Calculated properties

Crystal	Symmetry	System	Theory	Remark	net magnetic moment of the vacancy supercell relative to the pristine supercell [μB]
Ga6Fe6Mn	Immm	neutral Fe-site vacancy (V_Fe)	r2SCAN meta-GGA	-	-2.15
Co5Fe2	C2/m	neutral Co-site vacancy (V_Co)	r2SCAN meta-GGA	-	-1.99
HfY2N3	P-3m1	neutral N-site vacancy (V_N)	r2SCAN meta-GGA	-	0.00
Sc2Ba3O5F2	I4/mmm	neutral O-site vacancy (V_O)	r2SCAN meta-GGA	-	0.00
Zn2CdMgS4	I-42m	neutral Zn-site vacancy (V_Zn)	r2SCAN meta-GGA	-	0.00
Zr8N5	C2/m	neutral N-site vacancy (V_N)	r2SCAN meta-GGA	-	0.00
MgNiGe2O6	C2/c	neutral Ni vacancy	r2SCAN+U	-	2
KInTe2	I4/mcm	neutral In vacancy	r2SCAN+rVV10	-	1
Ti3ZrN	Pm-3m	neutral N-site vacancy (V_N)	r2SCAN meta-GGA	-	0.00
Li2SrTa2O7	I4/mmm	neutral O vacancy	r2SCAN meta-GGA	-	0.00
ZnHg2S3	Cmc2_1	neutral Zn-site vacancy (V_Zn)	r2SCAN meta-GGA	-	0.00
HfZr2O6	Pnnm	neutral O vacancy	r2SCAN meta-GGA	-	0.00
ScAgSe2	P-3m1	neutral Ag-site vacancy (V_Ag)	r2SCAN meta-GGA	-	0.00
InBiS2	R-3m	neutral In-site vacancy (V_In)	r2SCAN meta-GGA	-	0.00
Zn3Au9Ca2	C2/c	neutral Zn-site vacancy (V_Zn)	r2SCAN meta-GGA	-	0.00
perovskite-type VCdO3	-	neutral O-site vacancy (v_O)	r2SCAN meta-GGA	-	2
Ga2Ag2Te3S	C2	neutral Ag-site vacancy (V_Ag)	r2SCAN+rVV10	-	0.00
Ir3RuO8	Immm	neutral O-site vacancy (V_O)	r2SCAN meta-GGA	-	-0.68
ErBiTe3	R3m	neutral Te vacancy	r2SCAN+rVV10	4f moments left out	0.00
CaGeSe2	Pm	neutral Ge-site vacancy (V_Ge)	r2SCAN+rVV10	-	0.00
Ag2GaAlO4	P-3m1	neutral O vacancy	HSE06 hybrid DFT	-	0.00
Co14FeGe	P4/mmm	neutral Fe-site vacancy (V_Fe)	r2SCAN meta-GGA	-	-2.12
Nb5Pt3	P63/mcm	neutral Nb vacancy	r2SCAN meta-GGA	-	0.81
Nb2Pt3	Immm	neutral Nb vacancy	r2SCAN meta-GGA	-	0.00